Simulation summary

Q: What does r2SCAN+rVV10 give for isopropoxodimethylaluminium adsorbed on a full inhibitor layer of bis(dimethylamino)dimethylsilane (bound by SiMe2(NMe2)2 + H* → SiC4H12N* + C2H7N; 2.1 per nm²) on a-SiO2 slab with 4.1 surface OH per nm² (cell footprint 1.45 nm²) (remark: one patch of a glass that a learned potential made; the slab has a lower form)?
A: The nearest-neighbor distance from the molecule's Al to inhibitor N is 2.04 Å, the Δz of the precursor's Al from the undisturbed layer's top heavy atom, positive above it is 1.7 Å and the net molecular charge in the adsorbed state (Bader partitioning) is 0.00 e.